gas-phase ligand exchange between WOF4 and SiH3N(CH3)2 to form WO(N(CH3)2)F3 and SiH3F by ωB97X-D3(BJ) → ΔS of reaction at 1 bar and 298 K -2.0 J/(mol K), ZPE contribution to the enthalpy of reaction -0.6 kJ/mol
α-molybdenum(IV) telluride, interstitial W atom (W(i)) by r2SCAN+rVV10 with HSE06 band edges (remark: a lower state may be missing; a further charge may be stable) → lowest stable charge state -1 e
transition state of the gas-phase ligand exchange Co(acac)2 + SiH(CH3)3 → CoH(acac) + Si(CH3)3(OC(CH3)(CHC(CH3)(O))), quartet path; acac: acetylacetonate by ωB97X-D3(BJ) → interatomic distance R(Si-O) of the incipient bond 1.96 Å, MBO of the forming Si–O bond 0.48
cubic yttrium sesquioxide (#206), complex of a Ca-for-Y substitution and an interstitial H atom (Ca(Y)–H(i)), charge -1, spin 1/2, on the Y site with 6 O at a mean 2.28 Å, about C1 symmetry, nucleus: Y with 6 O at 2.24 to 2.33 Å and 1 H at 2.32 Å, 2.32 Å from the atom with the most spin by hybrid DFT (HSE06) (remark: this charge is never the stable one; the isotropic part lacks core polarization) → smallest-magnitude principal value of the ⁸⁹Y hyperfine tensor 8.83 MHz, ⁸⁹Y HFC principal value (middle in magnitude) 9.78 MHz, largest-magnitude principal component of A(⁸⁹Y) 10.1 MHz
hydroxylated anatase TiO2(001), with 4.7 terminal OH per nm², C atom (bonded to 3 H and C) of intact adsorbed Si(nPr)(OMe)3, coverage 0.78 per nm² by r2SCAN on r2SCAN+rVV10 geometries (remark: the real surface's full reconstruction is left out) → Bader atomic charge q(C) in the electronic ground state -0.04 e, atoms-in-molecules (AIM) charge on C with the core vacancy present and its charge counted -1.10 e, Bader electrons gained by the adsorbate upon core-hole creation (overestimates the charge transfer) 0.10
clean (-111)-oriented monoclinic HfO2 surface, Cl atom (in Cl5W; bonded to W, and to Hf of the surface; one of 2 alike) of reacted WCl6 (split into Cl5W (on Hf and O) and Cl (on Hf)), adsorption density 0.76 nm⁻² by PBEsol ΔSCF on r2SCAN+rVV10 geometries (remark: its lab check passed, but had no case like this; other products may be lower) → Cl 2p3/2 binding energy (referenced to the vacuum level of the adsorbate-free surface, calibrated to one measured line) 204.10 eV
Bi atom migration along the coincidence-matched Cu(111)/TiN(111) heterointerface with N-terminated TiN, surface cell ratio 4:3, misorientation 30°, ε1 = -2.4% and ε2 = -2.4% in TiN by RPBE (remark: the same calculation in r2SCAN missed its lab check; an idealized interface) → activation energy for diffusion along [-101] (including any defect formation energy) 1.09 eV, activation energy for diffusion along [1-21] (including any defect formation energy) 1.09 eV, activation energy in the easiest direction minus the bulk value -0.17 eV, lowest grain-boundary diffusion activation energy relative to bulk, including the segregation energy -0.51 eV
the reaction Rh(C2H4)2(acac)(g) + 7 NH3(g) → Rh(s) + 7 HCN(g) + 2 CO(g) + 29/2 H2(g), acac: acetylacetonate by rev-vdW-DF2 (remark: this method missed its lab check, putting depositions too far uphill) → electronic energy change of the reaction, ΔE 17.89 eV, ΔG at 200 °C with each gas at 1 bar 4.62 eV, ΔG at 300 °C with each gas at 1 bar 2.56 eV, ΔG at 400 °C with each gas at 1 bar 0.47 eV